| Formula | Symmetry | Case | Method | Average distance from Ge to its 9 nearest neighbors [angstrom] |
|---|---|---|---|---|
| Ge1 Nb2 Si1 Ta1 | Cmmm, #65 | superlattice with 2/2 periodicity | r2SCAN | 2.681 |